When Rh3CuNi4 (P4/mmm) is calculated with MS1 (remark: doubtful: it includes the strain energy of another functional's geometry), the ΔHf is 0.1 eV per atom.

We ran r²SCAN+SOC on Zn2HgTe3 (I212121) (remark: doubtful: the gap is so narrow that the bands may be crossed or inverted) and found that its theoretical direct band gap is 0.203 eV.

We ran r2SCAN meta-GGA on VZnAgSO3 (P1) and found that its lowest zone-center optical phonon frequency (negative if imaginary) is 53.31 1/cm.

When Ta2NiS2O4 (Cm) is calculated with GGA-PBEsol, the average DOS within approximately ±0.4 eV of the Fermi level is 0.338 states/eV per atom and the largest local magnetic moment (spin contribution) is 1.402 Bohr magnetons.

We ran Stillinger-Weber (force field) on HgCdSTe (R3m) (ε_biax = -3.6% in the (10-10) plane) and found that its ΔE vs. the undeformed cell is 20.57 meV per atom and its mean in-plane normal stress in the tension-positive convention is -3.241 GPa.

When PdZrSi (P-62m) is calculated with r²SCAN+rVV10, the theoretical Eg is 0.0 eV.

We ran GGA-PBEsol on HfV3N4 (Pmm2) (on the lattice of HfNb3N4) and found that its magnetization M is 0.1 μB per atom.

We ran TASK on In2AsN (P4/mmm) (pressure: 4 GPa) and found that its average DOS within approximately ±0.2 eV of the Fermi level is 0.356 states/eV per atom and its avg. Fermi velocity vF is 5.168 10⁵ m/s.

When ordered InP0.5As0.5 (I-42d) is calculated with GGA-PBEsol, the cell volume per atom is 27 Å³ per atom.

When Al2Ga2P3Sb (P3m1) is calculated with GFN1-xTB (tight binding), the single-crystal elastic constant C44 is 17.75 GPa, the isotropic Poisson ratio (VRH) is 0.322, the Vickers hardness (empirical model) is 4.120 GPa, the polycrystalline longitudinal elastic wave velocity vl is 5.309 km/s, the polycrystalline shear wave velocity is 2.723 km/s and the Debye temperature ΘD from the average sound velocity is 319.2 K.

We ran mBEEF on NiRuCoSc3 (I4/mmm) and found that its ΔHf is -0.5 eV per atom.

We ran PET-MAD-S 1.6 (machine-learned potential) on Sc3C2 (C2/m) (remark: doubtful: it relaxed to a cell whose proportions differ from the given one's by over 8%) and found that its frequency of the highest optical mode at Γ in the computed cell is 589.8 1/cm.